Crystal & Space group & Case & Method & Remark & e²qQ/h of ²⁷Al [MHz] & Spin density integrated over the atom's Voronoi cell [electrons] \\
\hline
wurtzite aluminum nitride & P6_3mc, hexagonal & As_Al defect, charge -3, spin 1/2, about C1 symmetry, nucleus: Al with 4 N at 1.87 to 1.95 Å and 1 As at 2.52 Å, 2.52 Å from the atom with the most spin & PBEsol on HSE06 geometries & this charge is never the stable one & -4.21 & 0.085 \\
α-aluminum oxide & - & Sb_Al defect, charge -3, spin 1/2, about C1 symmetry, nucleus: Al with 6 O at 1.86 to 2.06 Å, 2.75 Å from the atom with the most spin & r²SCAN on HSE06 geometries & this charge is never the stable one & 4.20 & 0.095 \\